* B-niobium pentoxide in No. 15: PBE (remark: doubtful: it includes the strain energy of another functional's geometry) E$_{form}$ -2.7 eV atom⁻¹ [observed: Nb2O5 (phase not stated): formation enthalpy = -1900.8 kJ/mol (298 K)]
* Bi2Te3-type indium(III) telluride in No. 166: PBE+D3(BJ) E$_{form}$ -0.2 eV atom⁻¹ [observed: In2Te3 (β, F-43m): formation enthalpy = -199 kJ/mol]
* monoclinic Al$_{6}$PSb$_{5}$ in No. 6: r2SCAN E$_{form}$ -0.3 eV atom⁻¹
* YSc2In3AlGaN8 in Cm: PBE E$_{form}$ -0.8 eV atom⁻¹